Calculated properties

Formula	Symmetry	Method	Result
cubic inverse perovskite Ca3GeO	-	AM05	reflectance (589 nm) 38.42 %; real part of the complex refractive index at 589 nm 3.283; extinction coefficient κ (λ = 589 nm) 1.726; real part of the complex refractive index at 193 nm 1.015; extinction coefficient κ (λ = 193 nm) 1.689
tetragonal barium zirconium nitride BaZrN2	I-42d	GGA-PBEsol	hole conductivity effective mass (directional harmonic mean) 0.886 mₑ; VRH shear modulus G 27.83 GPa; VRH Young's modulus 75.31 GPa; elastic constant C11 182.6 GPa; elastic constant C12 67.78 GPa
rhombohedral Li3AsS3Te	R3m	DFT-LDA	hole conductivity effective mass (directional harmonic mean) 1.553 mₑ
tetragonal Mg-Zr-Pt compound MgZr2Pt9	P4/mmm	OFR2	computed bandgap energy 0.00 eV